{"compound": "InGaZnO₄ in a low-density amorphous state at 5.53 g/cm³", "system": "Ga atom (neighbours O at 1.88, 1.89, 1.92, 1.95 and 2.00 Å; nearest metal In at 2.90 Å), quenched, defect-free, sample ID 3", "method": "LAK ΔSCF on r2SCAN geometries", "remark": "not checked against measurements; a learned potential made the glass", "Ga 2p core-level binding energy shift relative to the Ga average in the defect-free film [eV]": 0.18}